LDA run on monoclinic Na4AuBr2Cl (#10) finished: mean atomic volume = 23.4 A^3/atom
r²SCAN run on rhombohedral cadmium bismuth hafnium oxide (CdBi2HfO6) (#146) finished: mean atomic volume = 14.7 A^3/atom
r²SCAN run on NaTlSe2 (R3m) finished: density = 6.192 g/cm3, mean nearest-neighbour (NN) spacing = 2.907 Å, unit cell dimension a = 4.063 Å, unit-cell parameter c = 21.68 Å, mean distance between the thallium site and the 6 closest atoms = 2.857 Å
r²SCAN run on orthorhombic CsMg3ZnPAs2 (#25) finished: conduction-band effective mass = 0.29 m₀
N12 run on monoclinic Cd2Hg2SSe2Te (#5) finished: maximum zone-centre phonon frequency ω_max of the modelled cell = 255.8 cm-1, ΔE_mix vs. I-42m Cd4SSe2Te and I-42m Hg4SSe2Te = 3.474 meV/atom
r²SCAN+D3(BJ) run on monoclinic Sn4S6TeSe (#8) finished: heat of formation = -0.49 eV/atom
PET-OMat-S (machine-learned potential) run on Nb4Cu (Fmmm) finished: mean atomic volume = 17.2 A^3/atom
r²SCAN run on cubic Ni-Au-Sn compound Ni2AuSn (#225) finished: C44 = 70.79 GPa, Poisson's ratio (Hill) = 0.419
r²SCAN+D3(BJ) run on 1T-ZrTe2 (P-3m1), +1.5% uniaxial strain along [1-100] finished: mean atomic volume = 31.0 A^3/atom
GGA-PBEsol run on tetragonal Y-Zn-Ga compound YZn2Ga2 (#139) finished: mean atomic volume = 17.6 A^3/atom
PET-MAD-S 1.6+D3(BJ) (machine-learned potential) run on chalcopyrite ZnSiAs2 (#122) finished: mean atomic volume = 21.1 A^3/atom
GGA-PBEsol run on CuSnP2 (I-42d) finished: lowest optical-branch frequency at the BZ center (negative for an imaginary mode) = 84.51 cm-1
HSE run on MgTiIrIn (F-43m) finished: calculated VBM–CBM gap = 1.28 eV
SCAN+rVV10 run on Ni5SiAs (P4/mmm), +0.5% uniaxial strain along [001] finished: electronic DOS in a window of about ±0.2 eV centered on the Fermi energy = 0.508 states/eV per atom
SevenNet-0 (machine-learned potential) run on rhombohedral zinc rhodium fluoride (ZnRhF6) (#148), (0001) plane strained biaxially by +2.4%, remaining dimensions unchanged (remark: without LO-TO splitting) finished: highest Γ-point phonon frequency = 586 cm-1
r²SCAN run on SrGaB2O6 (R-3) finished: electronic DOS in a window of about ±0.2 eV centered on the Fermi energy = 0.718 states/eV per atom